Task: estimate the r²SCAN+U result for KMo$_2$O$_6$ in P4/mmm.
Answer: net spin moment 0.00 μB per atom

Q: What does r²SCAN+rVV10 give for KAuBr$_3$ in I4/mmm?
A: The net spin moment is 0.00 μB per atom.

Task: estimate the DFT-r2SCAN result for CeNiAs in P63/mmc.
Answer: net spin moment 0.34 μB per atom

Task: estimate the DFT-r2SCAN result for UAu2Bi7 in P-3m1.
Answer: net spin moment 0.00 μB per atom